Relaxed structures from a DFT study of the reaction Ru(EtCp)2* + O* → Ru(cyclo[C(CH2CH3)CCHCHCH])(EtCp)* + OH* on Ru(10-15) precovered with 5.9 O per nm²

They can include metastable forms and reference structures, such as a clean host or a free molecule. Learned potentials proposed many of the starting structures, and made any amorphous part.

A slab (O10Ru100), relaxed in rev-vdW-DF2 with the first 50 atoms held:
110
Lattice="14.2115 0 0 -6.4626 11.9131 0 0 0 25" pbc="T T F"
Ru 7.378 0.919 6
Ru 6.086 3.301 6
Ru 4.793 5.684 6
Ru 3.501 8.067 6
Ru 2.208 10.449 6
Ru 0.273 0.148 6.134
Ru -1.02 2.53 6.134
Ru -2.312 4.913 6.134
Ru -3.605 7.296 6.134
Ru -4.897 9.678 6.134
Ru 4.793 1.058 6.803
Ru 3.501 3.441 6.803
Ru 2.208 5.824 6.803
Ru 0.916 8.206 6.803
Ru -0.377 10.589 6.803
Ru 11.899 0.287 6.937
Ru 10.607 2.67 6.937
Ru 9.314 5.053 6.937
Ru 8.022 7.435 6.937
Ru 6.729 9.818 6.937
Ru 2.208 1.198 7.607
Ru 0.916 3.581 7.607
Ru -0.377 5.963 7.607
Ru -1.669 8.346 7.607
Ru -2.962 10.729 7.607
Ru 9.314 0.427 7.741
Ru 8.022 2.81 7.741
Ru 6.729 5.192 7.741
Ru 5.437 7.575 7.741
Ru 4.144 9.957 7.741
Ru -0.377 1.338 8.411
Ru -1.669 3.72 8.411
Ru -2.962 6.103 8.411
Ru -4.254 8.485 8.411
Ru -5.547 10.868 8.411
Ru 6.729 0.567 8.544
Ru 5.437 2.949 8.544
Ru 4.144 5.332 8.544
Ru 2.852 7.714 8.544
Ru 1.559 10.097 8.544
Ru 11.25 1.477 9.214
Ru 9.957 3.86 9.214
Ru 8.665 6.242 9.214
Ru 7.372 8.625 9.214
Ru 6.08 11.008 9.214
Ru 4.144 0.706 9.348
Ru 2.852 3.089 9.348
Ru 1.559 5.471 9.348
Ru 0.267 7.854 9.348
Ru -1.026 10.237 9.348
Ru 8.651 1.607 9.983
Ru 7.387 4.001 10.02
Ru 6.084 6.387 10.011
Ru 4.797 8.771 10.007
Ru 3.503 11.157 10.002
Ru 1.581 0.847 10.134
Ru 0.279 3.233 10.136
Ru -1.017 5.617 10.137
Ru -2.301 8.006 10.142
Ru -3.604 10.373 10.144
Ru 6.071 1.764 10.797
Ru 4.797 4.131 10.793
Ru 3.479 6.517 10.831
Ru 2.215 8.91 10.789
Ru 0.916 11.287 10.798
Ru 13.152 0.981 10.932
Ru 11.896 3.368 10.933
Ru 10.587 5.73 10.932
Ru 9.3 8.117 10.927
Ru 7.99 10.511 10.928
Ru 2.179 4.27 11.604
Ru 0.884 6.628 11.612
Ru -1.732 11.414 11.595
Ru 3.475 1.88 11.673
Ru 7.992 5.876 11.748
Ru -0.409 9.036 11.657
Ru 5.395 10.641 11.745
Ru 10.634 1.093 11.78
Ru 9.308 3.558 11.776
Ru 6.686 8.256 11.754
Ru 0.956 2.057 12.363
Ru -0.303 4.458 12.363
Ru -1.618 6.829 12.368
Ru -2.918 9.22 12.365
Ru -4.217 11.582 12.361
Ru 7.969 1.27 12.501
Ru 6.643 3.647 12.489
Ru 5.413 6.032 12.459
Ru 4.178 8.381 12.457
Ru 2.786 10.722 12.556
Ru 9.954 6.928 13.14
Ru 8.63 9.306 13.127
Ru 7.354 11.716 13.14
O 9.587 2.125 13.178
Ru 12.598 2.185 13.152
Ru 11.289 4.608 13.151
Ru 5.464 1.452 13.29
Ru 4.207 3.751 13.291
Ru 1.563 8.649 13.31
Ru 0.355 10.898 13.312
Ru 2.864 6.221 13.368
O -1.265 3.941 14.027
O -3.915 8.683 14.013
O -5.206 11.044 14.018
O 0.032 1.529 14.055
O -2.578 6.347 14.053
O 1.997 10.361 14.377
O 5.853 0.163 14.544
O 3.406 4.768 14.582
O 2.039 7.361 14.621
